Cr3MnFe4Al8Si8 (space group Cmm2) | r²SCAN | D$_{calc}$ 5.01 g/cc | energy above the convex hull of competing phases 28 meV atom⁻¹ | energy of cohesion 4.34 eV atom⁻¹ | density of states at the Fermi level 0.14 per eV per atom
K$_2$CsSiF$_7$ (space group P4/mbm) | r2SCAN+rVV10 | D$_{calc}$ 3.63 g/cc | energy of cohesion 4.62 eV atom⁻¹